Calculated properties

When the reaction O-H* + Ti(OiPr)4 → O-Ti(OiPr)3* + iPrOH (first ligand exchange) on (0001)-oriented α-Al2O3 with a hydroxylated surface, 15.3 bridge-bonded OH per nm² (1.37 nm² simulation cell) is calculated with ωB97M-V//r²SCAN+rVV10 (remark: not checked against measurements), the adsorption energy prior to reaction, negative for binding is -1.74 eV, the reaction energy with both reactants and products at infinite separation is -0.94 eV, the energy of reaction from isolated reactants to isolated products, at the best site identified is -1.32 eV, the reaction energy ΔE, separated reactants → adsorbed products (before desorption) is -1.86 eV and the desorption energy of the gaseous product is 0.92 eV.

We ran optB88-vdW//rev-vdW-DF2 on on Ru(10-15), the step Ru(cyclo-CCHCHCHCH)(a) → Ru(a) + cyclo-CCHCHCHCH(a) (remark: this method puts whole depositions too far uphill) and found that its energy change of the surface reaction, each species adsorbed on its own is -0.01 eV.

We ran DD-PBE0 on HSE06 geometries on Cu replacing In in bixbyite indium(III) oxide in Ia-3, No. 206 (charge +1, spin 3/2, on the In site with 6 O at a mean 2.18 Å, about C1 symmetry, nucleus: Cu with 6 O at 1.99 to 2.08 Å, part of the defect and with the most spin) (remark: transition-metal guests' couplings missed their lab check; the ground state is unsure; much of the isotropic part may be the PAW potential's error; the orbital term is left out, and may be large) and found that its copper-63 isotropic hyperfine parameter is -212 MHz.

We ran r²SCAN+rVV10 on AlEt3 adsorbed on fluorinated monoclinic HfO2(001), with 7.6 bridging F per nm² (molecularly adsorbed at 0.95 per nm²) (remark: one of several forms of this termination; the surface is metastable, as it has a lower form) and found that its closest bonding distance of adsorbate C to surface Hf is 2.52 Å, its closest bonding distance of adsorbate H to surface Hf is 2.36 Å, its closest bonding distance of adsorbate Al to surface O is 1.85 Å, its largest change in aluminum-carbon bond length on adsorption is 0.143 Å and its largest change in carbon-hydrogen bond length on adsorption is 0.018 Å.

We ran dielectric-dependent r²SCAN hybrid on r²SCAN geometries on the Frank partial bounding an intrinsic stacking fault in cubic GaP (gallium(III) phosphide) in F-43m, No. 216 (Burgers vector b = 1/3⟨111⟩, dislocation line ∥ ⟨110⟩, stacking fault plane (111), most stable core found, periodic dipole array, core–core distance 17 Å) (remark: the same calculation in HSE06 missed its lab check) and found that its E_HOMO − E_VBM(bulk) over both dislocation cores, with bulk Eg = 2.35 eV is 0.26 eV and its E_LUMO − E_VBM(bulk), lowest over both cores (bulk Eg = 2.35 eV) is 1.82 eV.

When a C atom (in C2H5S; bonded to 3 H and C) of reacted EtSH (split into C2H5S (on La) and H (on O)) on hydroxylated hexagonal La2O3(0001) (10.0 OH/nm²) (θ = 0.83 nm⁻²) is calculated with r²SCAN ΔSCF on r²SCAN+rVV10 geometries (remark: not checked against measurements; one of several forms of this termination; the surface is metastable, as it has a lower form; other products may be lower), the initial-state part of the C 1s shift (relative to C bonded to 3 H and C in gaseous EtSH) is -0.82 eV.

When Ge-doped polar orthorhombic Hf0.5Zr0.5O2 (Pca2₁) with Ge on 6.25% of cation sites (in-plane cell vectors of the polar phase's (001) plane scaled by +2% biaxial strain, own orientation of lowest energy, one special quasi-random Hf15Zr15Ge2O64 cell) is calculated with GGA-PBEsol (remark: not checked against measurements), the minimum pseudocubic lattice parameter is 4.961 Å, the middle pseudocubic lattice parameter is 5.115 Å and the longest pseudocubic lattice constant is 5.372 Å.

When Zn on the Al site at the 180° domain boundary on the (10-10) plane in wurtzite AlN (zigzag IDB*, defect charge -1 e, 1 defect/93 Å² of domain wall) is calculated with r²SCAN+rVV10, the shortest bond distance around Zn at the energetically preferred domain-wall site is 1.98 Å, the AIM charge of Zn (Bader partitioning) at its optimal site at the domain wall is 1.09 e, the shortest zinc bond in the energetically preferred domain is 2.01 Å and the Zn Bader charge in the more stable domain is 1.09 e.

When self-trapped holes (peroxide, charge state +2) in amorphous In-Ga-O (In:Ga = 2:1) (at most a few Å from an O site at E_VBM, starting coordination 4 × In (r = 2.14, 2.19, 2.20, 2.27 Å)) is calculated with HISS (remark: a learned potential made the glass; not checked against measurements, and a related check on crystals missed; a single hole may be bound too weakly; one site in one model), the effective electron correlation energy (U) is -0.85 eV.

We ran HSE06 on r²SCAN geometries on an O atom (bonded to 2 In and 2 Ga; to 1 In and 2 Ga without the defect; 3.27 Å from the defect) at interstitial H (charge -1; as a hydroxyl; nearest metals Zn at 2.3 Å, Ga at 2.5 Å, Ga at 2.5 Å, Zn at 2.6 Å and Zn at 2.8 Å) in amorphous indium gallium zinc oxide with an atomic ratio of In:Ga:Zn = 2:1:2 (remark: such values missed their lab check; a learned potential made the glass; metals trap two of the electrons, and in HSE06 such forms are almost never as stable as charge +1) and found that its NQCC C_Q for ¹⁷O is 4.64 MHz.

When the reaction Y(OH)2(g) + e⁻ → Y(OH)⁺(g) + OH(g) + 2e⁻ is calculated with PBE0-D3(BJ)//ωB97X-D3(BJ) (remark: not checked against measurements), the thermodynamic threshold (T = 0 K) is 10.99 eV.

When tin substituting for zinc together with added hydrogen near the amorphous Al2O3/amorphous InGaZn4O7 interface (0.3 Å into the a-InGaZn4O7 from interface 1) is calculated with HSE (remark: one site in one model; not checked against measurements), the hydrogen binding energy (positive when bound, relative to the free atom) for a charge-conserving reaction at q = +2 is 2.30 eV, the hydrogen binding energy (positive when bound, relative to the free atom) for a charge-conserving reaction at q = +1 is 3.73 eV and the H binding energy with EF at the conduction band edge of a-InGaZn4O7 (free-atom reference, positive = bound) is 3.37 eV.